Calculated properties

[r2SCAN molecular dynamics] monoclinic HfO2(-111), initially bare, with 6.9 HBr per nm² added, recoil ejection of HBr from the surface, E_recoil = 0.3131 eV applied to HBr as a whole along the outward surface normal, no covalent bond to the surface, Br outermost, 1.31 nm² surface cell, 0 K, one trajectory: maximum atomic displacement in the slab as the HBr clears the surface = 0.72 Å